Calculated properties

1. BaZnCd6 (P4/mmm): DFT (LDA) calculated band gap 0.0 eV
2. cubic Ir2GaHf (Fm-3m, #225): DFT-HSE06 calculated band gap 0.0 eV
3. tetragonal K4Cd4As2BiSb (I4mm, #107), -3.6% biaxial strain in the (110) plane, other dimensions held: DFT-HSE06 calculated band gap 0.6 eV
4. wurtzite CuH: DFT-HSE06 calculated band gap 1.4 eV
5. monoclinic PbGe7SeTe7 (Cm, #8), -3% uniaxial strain along [100]: DFT-PBEsol calculated band gap 0.3 eV
6. tetragonal MgLi2SiS4 (I-4, #82), +2% biaxial strain in the (001) plane, other dimensions held: GLLB-SC calculated band gap 6.2 eV
7. tetragonal Nb2ZrCaO8 (I-4m2, #119), +4.5% shear strain between [110] and [001]: DFT-HSE06 calculated band gap 4.9 eV
8. orthorhombic Mg2AsN3 (Cmc2_1, #36), +1.12% shear strain between [100] and [001]: rev-vdW-DF2 calculated band gap 2.8 eV
9. monoclinic Be2Ge2P3Sb (C2, #5), on the lattice of Be2Ge2P3As: HSE12s calculated band gap 0.9 eV
10. cubic perovskite AlLaO3: DFT-HSE06 calculated band gap 4.9 eV; vs experiment: AlLaO3 (amorphous): band gap 5.6 eV
11. triclinic C2H18CdN2O12S2 (P-1, #2), at 0.5 GPa: HSE06+D3(BJ) calculated band gap 6.5 eV
12. triclinic C10H14O4Pt (P-1, #2), at 4 GPa: HSE06+D3 calculated band gap 3.4 eV
13. C8H6Te2 (P21/c), at 1 GPa: HSE06+D3 calculated band gap 2.6 eV
14. hexagonal Sc2TlRbS4 (P-6m2, #187): DD-RSH-CAM calculated band gap 2.5 eV
15. orthorhombic Mg3Cd2S3Se2 (Imm2, #44), +1.6% biaxial strain in the (010) plane, other dimensions held: DFT-HSE06 calculated band gap 2.8 eV
16. hexagonal Nb2SiC (P6_3/mmc, #194): r2SCAN+SOC calculated band gap 0.0 eV
17. tetragonal CH4N2S (P-42_1m, #113): HSE12s calculated band gap 5.0 eV
18. triclinic Ir12PtNi (P-1, #2), on the lattice of NiPtCu12: N12 calculated band gap 0.0 eV
19. wurtz-kesterite ZnCu2SiS4, -1.5% biaxial strain in the (001) plane: DFT-HSE06 calculated band gap 3.2 eV; vs experiment: unstrained ZnCu2SiS4 (wurtz-stannite, Pmn21): band gap 3.1 eV (indirect, E parallel to c, extrapolated to 0 K)
20. rhombohedral Al3CuCo3 (R3m, #160), -1.5% uniaxial strain along [0001]: DFT-HSE06 calculated band gap 0.0 eV
21. orthorhombic In2NiIr2Nb3Mg (Amm2, #38), on the lattice of MgZr3Ir2NiIn2: HSE12s calculated band gap 0.0 eV
22. monoclinic Pb6SSeTe4 (Cm, #8), -1% biaxial strain in the (100) plane: DFT-HSE06 calculated band gap 0.9 eV
23. PrAg7O12 (Im-3), +2.25% uniaxial strain along [110]: DFT-HSE06 (remark: 4f levels left out) calculated band gap 0.0 eV
24. tetragonal UGeS (P4/nmm, #129): DFT-HSE06 calculated band gap 0.0 eV
25. trigonal CoFeSe (P-3m1, #164): HSE06+D3(BJ) calculated band gap 0.0 eV
26. trigonal Mn3HgSe3Te (P3m1, #156): TASK (remark: not the ground state) calculated band gap 1.1 eV
27. orthorhombic VAsSiO (Pmma, #51): DFT-PBEsol calculated band gap 0.0 eV
28. CsInMo2O8 (P-3m1): MS2 calculated band gap 4.6 eV
29. hexagonal ZnCdMgSe3 (P6_3mc, #186): GLLB-SC calculated band gap 2.1 eV
30. orthorhombic Ga2BaSe4 (Cccm, #66), +2.25% biaxial strain in the (010) plane, other dimensions held: DFT-HSE06 calculated band gap 2.9 eV
31. monoclinic Mo2W4Nb (Cm, #8), +3% biaxial strain in the (001) plane: DFT-PBEsol calculated band gap 0.0 eV
32. cubic Cu2Ta (Fd-3m, #227), +1.6% biaxial strain in the (110) plane, other dimensions held: DFT-PBEsol calculated band gap 0.0 eV